r2SCAN+D3(BJ)-ATM gives tetragonal Ge2 Pd1 Rh1 Sr1 in No. 129 a density of states within about 0.4 eV of the Fermi energy of 0.411 states/eV per atom. HSE06 predicts that vanadium-site titanium in cubic FeV2O4 (on 1 of 8 sublattice sites) has a density of states within about 0.4 eV of the Fermi energy of 0.013 states/eV per atom, a net spin magnetic moment per cell of 1 Bohr magnetons and a largest on-site spin moment of 3.369 Bohr magnetons. r2SCAN predicts that orthorhombic Sn1 W5 in No. 65 has a density of states within about 0.4 eV of the Fermi energy of 0.668 states/eV per atom. PBEsol predicts that arsenic-site phosphorus in hexagonal As1 C2 Sn1 Zr4 in No. 187 (on 1 of 4 sublattice sites) has a density of states within about 0.4 eV of the Fermi energy of 0.368 states/eV per atom. HSE06 gives a neutral copper monovacancy in rhombohedral Al4 Co1 Cu1 Ni2 in No. 166 (simulation box of 32 atoms) a density of states within about 0.4 eV of the Fermi energy of 0.253 states/eV per atom. AM05+U gives cubic Nb1 O1 in No. 221 a density of states within about 0.4 eV of the Fermi energy of 0.414 states/eV per atom. r2SCAN predicts that a neutral Se vacancy (next to 4 In and 2 Sn) in InSn3Se4 in P4/mmm (32-atom cell) has a density of states within about 0.4 eV of the Fermi energy of 0.202 states/eV per atom. HSE06 gives a neutral antimony monovacancy in hexagonal C2 Ga1 Sb1 Sc4 in No. 187 (simulation box of 32 atoms) a density of states within about 0.4 eV of the Fermi energy of 0.243 states/eV per atom. LDA predicts that tetragonal Ga6 Sr1 in No. 123 has a density of states within about 0.4 eV of the Fermi energy of 0.302 states/eV per atom. HSE06+D3(BJ) predicts that Cu2Te in C2/m has a density of states within about 0.4 eV of the Fermi energy of 0.161 states/eV per atom. PBEsol gives aluminum-site indium in B8 AlP (on 1 of 18 sublattice sites) a density of states within about 0.4 eV of the Fermi energy of 0.210 states/eV per atom. LDA predicts that TaW6Mo in Cmmm has a density of states within about 0.4 eV of the Fermi energy of 0.426 states/eV per atom. r2SCAN gives a neutral Pt-on-Rh antisite (4-fold site) in La2Rh3PtP4 in C222 (30-atom cell) a density of states within about 0.4 eV of the Fermi energy of 0.424 states/eV per atom. PBEsol predicts that orthorhombic B6 Fe2 U1 in No. 71 has a density of states within about 0.4 eV of the Fermi energy of 0.753 states/eV per atom, a spin polarization around the Fermi energy of 18.00 % and a largest on-site spin moment of 0.729 Bohr magnetons. vdW-DF2 predicts that vanadium-site manganese (6-fold site) in rhombohedral Ta4 V9 in No. 166 (on 1 of 36 sublattice sites) has a density of states within about 0.4 eV of the Fermi energy of 1.252 states/eV per atom. r2SCAN predicts that Bi substituting for As (site 1 of 2) in Sc4As3Te in P63/mmc (4.17% Bi) has a density of states within about 0.4 eV of the Fermi energy of 0.307 states/eV per atom. MN12-SX gives A15 Nb3Ir a density of states within about 0.4 eV of the Fermi energy of 0.413 states/eV per atom. HSE06 predicts that platinum-site nickel (site 1 of 3) in tetragonal Al3 La2 Pt4 Si1 in No. 115 (on 1 of 16 sublattice sites) has a density of states within about 0.4 eV of the Fermi energy of 0.483 states/eV per atom. MGGAC predicts that a neutral N interstitial in Hf3GaN in Cmcm (30-atom cell) has a density of states within about 0.4 eV of the Fermi energy of 0.413 states/eV per atom. rev-vdW-DF2 gives a neutral palladium monovacancy (site 1 of 4) in tetragonal Au1 Pd9 Sn2 in No. 123 (simulation box of 24 atoms) a density of states within about 0.4 eV of the Fermi energy of 0.768 states/eV per atom. r2SCAN-L gives Pb substituting for Bi in Sr3Pd4Bi2Sb2 in P-3m1 (1 in 8) a density of states within about 0.4 eV of the Fermi energy of 0.354 states/eV per atom. r2SCAN+SOC predicts that strontium-site tantalum (next to 6 Ba and 8 Sr) in tetragonal Ba3 Sr4 in No. 139 (on 1 of 20 sublattice sites) has a density of states within about 0.4 eV of the Fermi energy of 1.505 states/eV per atom. HSE06 gives KPtF6 in R-3m (remark: doubtful: the run may have ended in a false, metastable or unconverged electronic or spin state) a density of states within about 0.4 eV of the Fermi energy of 0.667 states/eV per atom. PBEsol predicts that a neutral silver-on-sodium antisite defect (site 2 of 2) in rhombohedral Ag1 Cl6 Na2 Pb1 in No. 146 (simulation box of 30 atoms) has a density of states within about 0.4 eV of the Fermi energy of 0.362 states/eV per atom.